Calculated properties

formula	symmetry	case	functional	remark	result
Pb₂ClF₅	I4mm	-	PET-MAD-S 1.6 (machine-learned potential)	-	highest zone-center phonon frequency of the computed cell 495.7 1/cm
In₂Sb₂Te₃SSe₂	Pm	-	PET-OMat-S+D3(BJ) (machine-learned potential)	-	highest zone-center phonon frequency of the computed cell 245.8 1/cm
SrCaGaSbO₆	I4̄	-	r²SCAN+D3(BJ)	-	highest zone-center phonon frequency of the computed cell 794.6 1/cm
zinc-blende lead monotelluride	F4̄3m	-	SevenNet-l3i5+D3(BJ) (machine-learned potential)	-	highest zone-center phonon frequency of the computed cell 113.3 1/cm
magnesium monosulfide	I4̄m2	lattice parameters set to MnS values	MACE-MPA-0 (machine-learned potential)	doubtful	highest zone-center phonon frequency of the computed cell 318.5 1/cm
RbLi2InBrCl5	P1	-	DFT (r2SCAN)	-	highest zone-center phonon frequency of the computed cell 312.4 1/cm; mixing enthalpy with respect to R3̄ RbLi₂InCl₆ and R3̄ RbLi₂InBr₆ 0.252 meV/atom
Zr2SnPtSe4Te4	Cm	-	r²SCAN+D3(BJ)	-	highest zone-center phonon frequency of the computed cell 253.2 1/cm; mixing enthalpy with respect to Pm ZrPtSe₂Te₂ and Pm ZrSnSe₂Te₂ 10.46 meV/atom
CaCl2	R-3m	-	rVV10	-	highest zone-center phonon frequency of the computed cell 287.0 1/cm
Co₂NiAl	P4/mmm	-	PET-OMat-S (machine-learned potential)	-	highest zone-center phonon frequency of the computed cell 354.5 1/cm
Pb₄CdTe₃Se₂	C2/m	-	GFN1-xTB (tight binding)	-	highest zone-center phonon frequency of the computed cell 161.3 1/cm
strontium indium oxide	Cmcm	-	DFT (r2SCAN)	-	highest zone-center phonon frequency of the computed cell 626.2 1/cm
Ga₃SbN₂	Cmc2₁	-	DFT (r2SCAN)	-	highest zone-center phonon frequency of the computed cell 580.9 1/cm; mixing enthalpy with respect to P63mc GaN and P63mc GaSb 327.1 meV/atom
CsGeFBr2	P21/m	-	DFT-PBEsol	doubtful: two programs disagree under PBEsol	highest zone-center phonon frequency of the computed cell 478.8 1/cm
HfTi₂O₆	C2	-	DFT (r2SCAN)	-	highest zone-center phonon frequency of the computed cell 815.3 1/cm; mixing enthalpy with respect to C2/m HfO₂ and C2/m TiO₂ 20.47 meV/atom
Y3In3Bi2O14	C2	-	DFT-PBEsol	-	highest zone-center phonon frequency of the computed cell 703.9 1/cm
silver tantalate	R3̄c	-	DFT-PBEsol	-	highest zone-center phonon frequency of the computed cell 901.0 1/cm
OsFeP4	P2/m	-	DFT-PBEsol	-	highest zone-center phonon frequency of the computed cell 513.3 1/cm
LaCr₂SiGeC	P4mm	-	hybrid DFT (HSE06)	doubtful: the cells may be in different spin or electronic states, so their differences needn't come from the stated change	highest zone-center phonon frequency of the computed cell 562.7 1/cm
In₅P₃SO₂	Pmm2	-	MACE-MPA-0+D3(BJ) (machine-learned potential)	-	highest zone-center phonon frequency of the computed cell 471.1 1/cm
Mg3CdTe3S	R3m	-	DFT (r2SCAN)	-	highest zone-center phonon frequency of the computed cell 296.3 1/cm; mixing enthalpy with respect to P4̄3m Mg₃CdTe₄ and P4̄3m Mg₃CdS₄ 31.12 meV/atom
Ba₃SrCaO₅	Cm	-	DFT (r2SCAN)	-	highest zone-center phonon frequency of the computed cell 350.4 1/cm
wurtzite beryllium monosulfide	-	-	SevenNet-l3i5 (machine-learned potential)	-	highest zone-center phonon frequency of the computed cell 580.9 1/cm
Ga₄As₃P	Amm2	-	DFT-PBEsol	-	highest zone-center phonon frequency of the computed cell 355.5 1/cm; mixing enthalpy with respect to P42/mnm GaAs and P42/mnm GaP 5.590 meV/atom
Zn₂Si₂P₂SbAs	C2	-	hybrid DFT (HSE06)	-	highest zone-center phonon frequency of the computed cell 456.8 1/cm; mixing enthalpy with respect to I212121 ZnSiPAs and I212121 ZnSiPSb 4.776 meV/atom